With r2SCAN, we obtain for an O atom (bonded to 2 In and 2 Ga; 2.81 Å from the defect) at interstitial H (charge +1; as a hydroxyl; nearest metals Zn at 2.5 Å, In at 2.8 Å, In at 2.8 Å, Ga at 3.0 Å and In at 3.1 Å) in amorphous InGaZnO4 generated with a cooling rate of 270 K/ps (remark: not checked against measurements; a learned potential made the glass; without the cell's charged background, about 0.2 eV higher per unit of positive charge; with the core hole its sign may differ) an initial-state oxygen 1s core-electron binding energy minus its mean value in the film without defects of 0.56 eV and an initial-state ΔBE(O 1s) vs. the same atom without the defect of 0.11 eV. With r2SCAN, we obtain for an O atom (bonded to 2 In and 1 Ga; 3.03 Å from the defect) at an O vacancy holding one H (charge +1; as H on metal; the missing O was bonded to 2 In and 1 Ga; nearest metals Ga at 1.8 Å, In at 2.2 Å, In at 2.4 Å, Ga at 3.4 Å and Zn at 3.5 Å) in amorphous indium gallium zinc oxide with an atomic ratio of In:Ga:Zn = 3:1:2 (remark: not checked against measurements; a learned potential made the glass; without the cell's charged background, about 0.2 eV higher per unit of positive charge; with the core hole its sign may differ) an initial-state oxygen 1s core-electron binding energy minus its mean value in the film without defects of -0.31 eV and an initial-state ΔBE(O 1s) vs. the same atom without the defect of 0.13 eV. Calculations on an O atom (bonded to 2 In and 1 Ga; 3.34 Å from the defect) at an O vacancy (charge +2; the missing O was bonded to 2 In and 1 Ga; nearest metals In at 2.1 Å, In at 2.4 Å, Ga at 2.6 Å, Ga at 3.6 Å and In at 3.7 Å) in amorphous indium gallium oxide with an atomic In:Ga ratio of 1:1 with r2SCAN (remark: not checked against measurements; a learned potential made the glass; includes a lasting rearrangement of the glass; without the cell's charged background, about 0.2 eV higher per unit of positive charge; with the core hole its sign may differ) yield an initial-state oxygen 1s core-electron binding energy minus its mean value in the film without defects of -0.27 eV and an initial-state ΔBE(O 1s) vs. the same atom without the defect of -0.38 eV. With r2SCAN, we obtain for an O atom (bonded to 1 In, 1 Ga and 1 Zn; to 2 In, 1 Ga and 1 Zn without the defect; 3.01 Å from the defect) at an O vacancy (charge +2; the missing O was bonded to 2 In and 1 Ga; nearest metals In at 2.2 Å, Ga at 2.7 Å, Zn at 2.7 Å, In at 2.7 Å and Zn at 3.0 Å) in amorphous indium gallium zinc oxide with an atomic ratio of In:Ga:Zn = 2:1:1 (remark: not checked against measurements; a learned potential made the glass; without the cell's charged background, about 0.2 eV higher per unit of positive charge; with the core hole its sign may differ) an initial-state oxygen 1s core-electron binding energy minus its mean value in the film without defects of 0.89 eV and an initial-state ΔBE(O 1s) vs. the same atom without the defect of 0.34 eV. With r2SCAN, we obtain for an O atom (bonded to 1 In, 1 Ga and 2 Zn; to 1 Ga and 3 Zn without the defect; 3.28 Å from the defect) at an O vacancy holding one H (charge +1; as H on metal; the missing O was bonded to 1 In, 1 Ga and 2 Zn; nearest metals Zn at 1.6 Å, In at 2.0 Å, Ga at 2.5 Å, Zn at 3.1 Å and Zn at 3.3 Å) in amorphous indium gallium zinc oxide with an atomic ratio of In:Ga:Zn = 1:1:2 (remark: not checked against measurements; a learned potential made the glass; includes a lasting rearrangement of the glass; without the cell's charged background, about 0.2 eV higher per unit of positive charge; with the core hole its sign may differ) an initial-state oxygen 1s core-electron binding energy minus its mean value in the film without defects of 0.60 eV and an initial-state ΔBE(O 1s) vs. the same atom without the defect of 0.15 eV. With r2SCAN, we obtain for an O atom (bonded to 3 Ga; 3.95 Å from the defect) at interstitial H (charge -1; as H on metal; nearest metals Ga at 1.5 Å, Ga at 1.9 Å, Ga at 2.9 Å, Ga at 3.2 Å and Ga at 3.3 Å) in Ga2O3 in the amorphous state (remark: not checked against measurements; a learned potential made the glass; usually not the lowest form at this charge; without the cell's charged background, about 0.2 eV higher per unit of positive charge; with the core hole its sign may differ) an initial-state oxygen 1s core-electron binding energy minus its mean value in the film without defects of -0.45 eV and an initial-state ΔBE(O 1s) vs. the same atom without the defect of -0.08 eV. Calculations on an O atom (bonded to 3 In and 1 Ga; 2.77 Å from the defect) at an O vacancy holding two H (charge 0; as two H on metals; the missing O was bonded to 4 In; nearest metals In at 2.1 Å, In at 2.2 Å, In at 2.6 Å, In at 2.6 Å and In at 3.3 Å) in amorphous indium gallium zinc oxide with an atomic ratio of In:Ga:Zn = 4:2:3 with r2SCAN (remark: not checked against measurements; a learned potential made the glass; with the core hole its sign may differ) yield an initial-state oxygen 1s core-electron binding energy minus its mean value in the film without defects of -0.31 eV and an initial-state ΔBE(O 1s) vs. the same atom without the defect of 0.09 eV. With r2SCAN, we obtain for an O atom (bonded to 3 In; 2.58 Å from the defect) at interstitial H (charge -1; as H on metal; nearest metals In at 1.8 Å, In at 2.2 Å, In at 2.5 Å, In at 3.0 Å and In at 3.1 Å) in amorphous indium gallium oxide with an atomic In:Ga ratio of 3:1 (remark: not checked against measurements; a learned potential made the glass; usually not the lowest form at this charge; without the cell's charged background, about 0.2 eV higher per unit of positive charge; with the core hole its sign may differ) an initial-state oxygen 1s core-electron binding energy minus its mean value in the film without defects of -0.67 eV and an initial-state ΔBE(O 1s) vs. the same atom without the defect of -0.11 eV. With r2SCAN, we obtain for an O atom (bonded to 3 Ga; 3.59 Å from the defect) at interstitial H (charge -1; as a hydroxyl; nearest metals Zn at 2.4 Å, Ga at 2.4 Å, Ga at 2.9 Å, Ga at 3.1 Å and Ga at 3.6 Å) in amorphous gallium zinc oxide with an atomic Ga:Zn ratio of 5:1 (remark: not checked against measurements; a learned potential made the glass; metals trap two of the electrons, and in HSE06 such forms are almost never as stable as charge +1; includes a lasting rearrangement of the glass; without the cell's charged background, about 0.2 eV higher per unit of positive charge; with the core hole its sign may differ) an initial-state oxygen 1s core-electron binding energy minus its mean value in the film without defects of 0.40 eV and an initial-state ΔBE(O 1s) vs. the same atom without the defect of -0.03 eV. With r2SCAN, we obtain for an O atom (bonded to 1 In and 3 Zn; 3.92 Å from the defect) at interstitial H (charge -1; as H on metal; nearest metals Zn at 1.6 Å, Zn at 1.9 Å, Zn at 2.4 Å, Zn at 2.4 Å and Zn at 2.9 Å) in amorphous indium zinc oxide with an atomic In:Zn ratio of 1:5 (remark: not checked against measurements; a learned potential made the glass; usually not the lowest form at this charge; without the cell's charged background, about 0.2 eV higher per unit of positive charge; with the core hole its sign may differ) an initial-state oxygen 1s core-electron binding energy minus its mean value in the film without defects of -0.19 eV and an initial-state ΔBE(O 1s) vs. the same atom without the defect of -0.03 eV. Calculations on an O atom (bonded to 2 Ga and 1 Zn; 3.62 Å from the defect) at interstitial H (charge +1; as a hydroxyl; nearest metals Ga at 2.3 Å, Zn at 2.5 Å, Zn at 2.9 Å, In at 3.0 Å and In at 3.1 Å) in amorphous indium gallium zinc oxide with an atomic ratio of In:Ga:Zn = 2:2:1 with r2SCAN (remark: not checked against measurements; a learned potential made the glass; without the cell's charged background, about 0.2 eV higher per unit of positive charge; with the core hole its sign may differ) yield an initial-state oxygen 1s core-electron binding energy minus its mean value in the film without defects of 0.13 eV and an initial-state ΔBE(O 1s) vs. the same atom without the defect of 0.16 eV. With r2SCAN, we obtain for an O atom (bonded to 2 In and 1 Ga; 3.69 Å from the defect) at an O vacancy holding one H (charge -1; as H on metal; the missing O was bonded to 2 In and 1 Ga; nearest metals Ga at 1.6 Å, In at 1.9 Å, In at 2.3 Å, In at 3.2 Å and Zn at 3.3 Å) in amorphous indium gallium zinc oxide with an atomic ratio of In:Ga:Zn = 1:2:1 (remark: not checked against measurements; a learned potential made the glass; metals trap two of the electrons, and in HSE06 such forms are almost never as stable as charge +1; without the cell's charged background, about 0.2 eV higher per unit of positive charge; with the core hole its sign may differ) an initial-state oxygen 1s core-electron binding energy minus its mean value in the film without defects of 0.31 eV and an initial-state ΔBE(O 1s) vs. the same atom without the defect of -0.17 eV. With r2SCAN, we obtain for an O atom (of a hydroxyl; neighbours Ga at 1.90 Å (which has 4 O), Ga at 1.96 Å (4 O); H at 0.991 Å; 0.99 Å from the defect) at interstitial H (charge -1; as a hydroxyl; nearest metals Ga at 2.4 Å, Ga at 2.5 Å, Ga at 2.5 Å, Ga at 2.7 Å and In at 3.3 Å) in amorphous indium gallium zinc oxide with an atomic ratio of In:Ga:Zn = 1:3:2 (remark: not checked against measurements; a learned potential made the glass; it may ionize in a larger cell; metals trap two of the electrons, and in HSE06 such forms are almost never as stable as charge +1; without the cell's charged background, about 0.2 eV higher per unit of positive charge; with the core hole its sign may differ) an initial-state oxygen 1s core-electron binding energy minus its mean value in the film without defects of 0.76 eV and an initial-state ΔBE(O 1s) vs. the same atom without the defect of 1.32 eV. With r2SCAN, we obtain for an O atom (bonded to 1 In and 2 Ga; 3.44 Å from the defect) (the higher in shift of 2 such) at an O vacancy (charge +2; the missing O was bonded to 1 In and 2 Ga; nearest metals Ga at 1.7 Å, Ga at 1.9 Å, In at 2.2 Å, In at 3.2 Å and Ga at 3.5 Å) in amorphous In-Ga oxide (In:Ga = 1:2) (remark: not checked against measurements; a learned potential made the glass; without the cell's charged background, about 0.2 eV higher per unit of positive charge; with the core hole its sign may differ) an initial-state oxygen 1s core-electron binding energy minus its mean value in the film without defects of 0.14 eV and an initial-state ΔBE(O 1s) vs. the same atom without the defect of 0.02 eV. Calculations on an O atom (bonded to 4 Zn; 3.29 Å from the defect) at an O vacancy holding one H (charge +1; as H on metal; the missing O was bonded to 4 Zn; nearest metals Zn at 1.8 Å, Zn at 2.0 Å, Zn at 2.5 Å, Zn at 3.0 Å and Ga at 3.0 Å) in amorphous gallium zinc oxide with an atomic Ga:Zn ratio of 1:2 with r2SCAN (remark: not checked against measurements; a learned potential made the glass; without the cell's charged background, about 0.2 eV higher per unit of positive charge; with the core hole its sign may differ) yield an initial-state oxygen 1s core-electron binding energy minus its mean value in the film without defects of 0.14 eV and an initial-state ΔBE(O 1s) vs. the same atom without the defect of 0.02 eV. Calculations on an O atom (bonded to 1 In and 3 Zn; 3.59 Å from the defect) at interstitial H (charge -1; as H on metal; nearest metals Zn at 1.5 Å, In at 2.2 Å, Zn at 2.5 Å, In at 2.6 Å and Zn at 2.8 Å) in amorphous indium zinc oxide with an atomic In:Zn ratio of 1:2 with r2SCAN (remark: not checked against measurements; a learned potential made the glass; usually not the lowest form at this charge; includes a lasting rearrangement of the glass; without the cell's charged background, about 0.2 eV higher per unit of positive charge; with the core hole its sign may differ) yield an initial-state oxygen 1s core-electron binding energy minus its mean value in the film without defects of 0.34 eV and an initial-state ΔBE(O 1s) vs. the same atom without the defect of -0.02 eV. Calculations on an O atom (bonded to 2 In and 1 Ga; 3.05 Å from the defect) at an O vacancy holding one H (charge -1; as H on metal; the missing O was bonded to 2 In and 1 Ga; nearest metals In at 1.8 Å, In at 2.2 Å, Ga at 2.9 Å, Ga at 3.2 Å and Ga at 3.2 Å) in amorphous indium gallium oxide with an atomic In:Ga ratio of 2:1 with r2SCAN (remark: not checked against measurements; a learned potential made the glass; it may ionize in a larger cell; metals trap two of the electrons, and in HSE06 such forms are almost never as stable as charge +1; without the cell's charged background, about 0.2 eV higher per unit of positive charge; with the core hole its sign may differ) yield an initial-state oxygen 1s core-electron binding energy minus its mean value in the film without defects of -0.14 eV and an initial-state ΔBE(O 1s) vs. the same atom without the defect of 0.23 eV. With r2SCAN, we obtain for an O atom (bonded to 3 Ga; 3.85 Å from the defect) (the higher in shift of 2 such) at interstitial H (charge +1; as a hydroxyl; nearest metals Ga at 2.4 Å, Ga at 2.6 Å, In at 2.7 Å, Ga at 2.9 Å and Ga at 3.6 Å) in amorphous indium gallium oxide with an atomic In:Ga ratio of 1:5 (remark: not checked against measurements; a learned potential made the glass; without the cell's charged background, about 0.2 eV higher per unit of positive charge; with the core hole its sign may differ) an initial-state oxygen 1s core-electron binding energy minus its mean value in the film without defects of 0.83 eV and an initial-state ΔBE(O 1s) vs. the same atom without the defect of 0.07 eV. Calculations on an O atom (bonded to 3 In and 1 Zn; 3.28 Å from the defect) at an O vacancy (charge 0; the missing O was bonded to 1 Ga and 2 Zn; nearest metals Ga at 1.6 Å, Zn at 1.7 Å, Zn at 1.8 Å, In at 3.0 Å and Ga at 3.4 Å) in amorphous In-Ga-Zn oxide (In:Ga:Zn = 5:1:3) with r2SCAN (remark: not checked against measurements; a learned potential made the glass; with the core hole its sign may differ) yield an initial-state oxygen 1s core-electron binding energy minus its mean value in the film without defects of -0.15 eV and an initial-state ΔBE(O 1s) vs. the same atom without the defect of 0.06 eV. Calculations on the model's only O atom bonded to two Al and two Mo in the amorphous Al2O3 in a stack of Mo(110)/amorphous Al2O3/Mo(110) stack with PBEsol on r²SCAN geometries (remark: atoms' shifts narrowly missed their lab check; one small model of the interface; the stack has a lower, rebuilt form; the shift's zero is unsure by a few tenths of an eV) yield an initial-state O 1s binding-energy shift (relative to the mean line 3 to 5.5 Å from the metal in the amorphous Al2O3) of 0.70 eV. Calculations on an O atom (bonded to 4 In; 2.63 Å from the defect) at an O vacancy (charge +2; the missing O was bonded to 4 In; nearest metals In at 2.0 Å, In at 2.4 Å, In at 2.5 Å, In at 2.7 Å and In at 3.2 Å) in amorphous In2O3 with r2SCAN (remark: not checked against measurements; a learned potential made the glass; includes a lasting rearrangement of the glass; without the cell's charged background, about 0.2 eV higher per unit of positive charge; with the core hole its sign may differ) yield an initial-state oxygen 1s core-electron binding energy minus its mean value in the film without defects of 0.15 eV and an initial-state ΔBE(O 1s) vs. the same atom without the defect of 0.22 eV. Calculations on an O atom (bonded to 1 Ga and 2 Zn; 2.60 Å from the defect) at interstitial H (charge -1; as H on metal; nearest metals Ga at 1.6 Å, Zn at 1.9 Å, Zn at 2.6 Å, Ga at 2.7 Å and Ga at 3.1 Å) in amorphous indium gallium zinc oxide with an atomic ratio of In:Ga:Zn = 1:3:6 with r2SCAN (remark: not checked against measurements; a learned potential made the glass; usually not the lowest form at this charge; without the cell's charged background, about 0.2 eV higher per unit of positive charge; with the core hole its sign may differ) yield an initial-state oxygen 1s core-electron binding energy minus its mean value in the film without defects of -0.16 eV and an initial-state ΔBE(O 1s) vs. the same atom without the defect of -0.08 eV. With r2SCAN, we obtain for an O atom (neighbours Ga at 1.86 Å (which has 3 O), Zn at 1.89 Å (3 O), In at 2.11 Å (5 O); 2.09 Å from the defect) at an O vacancy holding one H (charge +1; as H on metal; the missing O was bonded to 2 In, 1 Ga and 1 Zn; nearest metals Ga at 1.8 Å, In at 2.1 Å, Zn at 2.5 Å, In at 2.5 Å and In at 3.6 Å) in amorphous indium gallium zinc oxide with an atomic ratio of In:Ga:Zn = 2:3:1 (remark: not checked against measurements; a learned potential made the glass; without the cell's charged background, about 0.2 eV higher per unit of positive charge; with the core hole its sign may differ) an initial-state oxygen 1s core-electron binding energy minus its mean value in the film without defects of 0.34 eV and an initial-state ΔBE(O 1s) vs. the same atom without the defect of 0.79 eV. With r2SCAN, we obtain for an O atom (bonded to 3 In and 1 Zn; 3.86 Å from the defect) at interstitial H (charge -1; as a hydroxyl; nearest metals Zn at 2.4 Å, Zn at 2.6 Å, Zn at 2.7 Å, Zn at 2.7 Å and Zn at 2.9 Å) in amorphous indium zinc oxide with an atomic In:Zn ratio of 1:1 (remark: not checked against measurements; a learned potential made the glass; it may ionize in a larger cell; metals trap two of the electrons, and in HSE06 such forms are almost never as stable as charge +1; includes a lasting rearrangement of the glass; without the cell's charged background, about 0.2 eV higher per unit of positive charge; with the core hole its sign may differ) an initial-state oxygen 1s core-electron binding energy minus its mean value in the film without defects of -0.24 eV and an initial-state ΔBE(O 1s) vs. the same atom without the defect of -0.20 eV.